Tl3YBi2S6 in C2/m by r2SCAN with spin–orbit coupling -> spin-splitting energy ΔE (VB) 0.00 meV, k-linear spin-splitting coefficient of the valence band 0.00 eV Å, CB spin splitting 0.00 meV, conduction band spin splitting parameter α$_c$ 0.00 eV Å
tetragonal Sn$_2$ZnHo in No. 129 by r²SCAN -> interband ε$_2$ at 3 eV 20, interband ε$_2$ at 5 eV 7.0
trigonal AcBaCsCl$_6$ in No. 163 by r2SCAN+rVV10 -> calculated E$_g$^dir (with SOC) 5.82 eV
orthorhombic Zn$_2$NiHf in No. 63 by r²SCAN -> volume 14.8 Å³/atom
tetragonal Pd$_4$La$_2$Sb$_3$As in No. 115 by r²SCAN -> calculated VBM–CBM gap 0.00 eV
orthorhombic Ra$_4$PoI$_5$ in No. 71 by r2SCAN+rVV10 -> N(E$_F$) with SOC 0.35 per eV per atom
orthorhombic Zn$_2$PdIr$_2$MgY$_3$ in No. 38 by r²SCAN -> number of electrons in occupied 4d states per Y atom 2.2, occupied Y 4d band center relative to the Fermi level -2.63 eV, number of electrons in occupied 5d states per Ir atom 8.3, occupied Ir 5d band center relative to the Fermi level -2.48 eV, number of electrons in occupied 4d states per Pd atom 9.5, occupied Pd 4d band center relative to the Fermi level -3.49 eV
triclinic Ir$_2$CuBa$_4$O$_9$ in No. 1 by r²SCAN -> E$_f$ -2.00 eV atom⁻¹